We ran transition-state theory on rev-vdW-DF2 on r2SCAN+rVV10 geometries on one Ar atom on free-standing monolayer 1H-MoS2 with one Mo vacancy (remark: not checked against measurements; a lower site may be missing; rough, by a factor of ten or more; no tunnelling) and found that its log10 k (through-sheet barrier-crossing rate k in s⁻¹ per opening, from gas at 1 bar, 25 °C) is -63.6 and its log10 k (through-sheet barrier-crossing rate k in s⁻¹ per opening, from gas at 1 bar, 400 °C) is -24.8.
When the isolated neutral Sb–La diatomic system (lowest state found, referenced to the free atoms) is calculated with scalar-relativistic LDA (remark: not checked against measurements), the two-body interaction energy at 0.35 Å separation is 10222.5 eV, the two-body interaction energy at 0.4 Å separation is 7109.4 eV, the two-body interaction energy at 0.45 Å separation is 5080.2 eV, the two-body interaction energy at 0.5 Å separation is 3715.2 eV, the two-body interaction energy at 0.6 Å separation is 2031.8 eV and the two-body interaction energy at 0.7 Å separation is 1212.0 eV.